Simulation summary

[r2SCAN] LaRuGe [P4/nmm, #129]: out-of-plane (c-axis) ρλ product = 13.34 10⁻¹⁶ Ω m²
[r2SCAN] Zn₅Ag [P4/mmm, #123]: out-of-plane (c-axis) ρλ product = 8.495 10⁻¹⁶ Ω m²
[r2SCAN] NbO [Pm-3m, #221], +0.5% [111] uniaxial strain: out-of-plane (c-axis) ρλ product = 11.35 10⁻¹⁶ Ω m², strain energy per atom = 0.301 meV/atom, axial stress under uniaxial loading (tensile positive) = 1.555 GPa
[r2SCAN] HfCo₂Si₂ [I4/mmm, #139]: out-of-plane (c-axis) ρλ product = 8.518 10⁻¹⁶ Ω m²
[r2SCAN] Rh3Zn [P4/mmm]: out-of-plane (c-axis) ρλ product = 9.761 10⁻¹⁶ Ω m²
[r2SCAN] TaNb₂Al [P4/mmm, #123]: out-of-plane (c-axis) ρλ product = 11.52 10⁻¹⁶ Ω m²
[PBEsol] TaCdAg [P4/nmm, #129]: out-of-plane (c-axis) ρλ product = 20.96 10⁻¹⁶ Ω m²
[r2SCAN] Ag2B [P-3m1]: out-of-plane (c-axis) ρλ product = 17.45 10⁻¹⁶ Ω m²